First-principles data

## PdSeO4 [C2/c]
revPBE results
atomic volume: 16.9 Å3/atom

## HfSSe, 2D sheet
HSE06@PBE results
theoretical minimum vertical band gap: 1.718 eV

## Ba3HfTi2O9 [Amm2]
AM05 results
theoretical minimum vertical band gap: 2.901 eV

## B6N5Sb [Cm]
GFN1-xTB (tight binding) results
density of states within about 0.4 eV of the Fermi energy: 0.112 states/eV per atom

## TiMoAl6 [P4/mmm]
EAM (force field) results
remark: doubtful: it relaxed to a cell whose proportions differ from the given one's by over 8%
atomic volume: 17.0 Å3/atom

## GeSi7 [Amm2], on the lattice of SnSi7
DFT (PBEsol) results
lowest ω_opt(Γ) (< 0 if imaginary): 94.45 cm-1

## ordered In0.75Al0.25P [P3m1]
DFT (PBEsol) results
atomic volume: 24.1 Å3/atom

## NbMo2ReS8 [P3m1], +3% (0001) biaxial strain
rev-vdW-DF2 results
atomic volume: 19.0 Å3/atom

## Ga3P2As [P3m1], at the lattice parameters of In3P2As
MACE-MPA-0 (machine-learned potential) results
modulus of rigidity (Hill average): 27.36 GPa
Hill Young's modulus E_H: 53.59 GPa
single-crystal elastic constant C11: 55.31 GPa
single-crystal elastic constant C12: -0.40 GPa
single-crystal elastic constant C13: -3.91 GPa
single-crystal elastic constant C33: 60.29 GPa

## AsTe [Fm-3m]
DFT (PBE) results
ΔH_f: 0.10 eV atom⁻¹

## layered lithium cobalt oxide [R-3m], uniaxial strain ε = +1.5% along [0001]
DFT (PBEsol) results
average transverse strain: -0.225 %

## ZrSi2O6 [C222], -2.4% biaxial strain in the (001) plane
HSE06@PBE results
theoretical electronic band gap: 6.75 eV